First-principles data

With hybrid DFT (HSE06), we obtain for barium replacing hafnium adjacent to the hydrogen interstitial (Ba_Hf–H_i) in baddeleyite-type HfO2 a total magnetic moment in charge state -1 of 0 μB and a total magnetic moment in charge state -3 of 0 μB.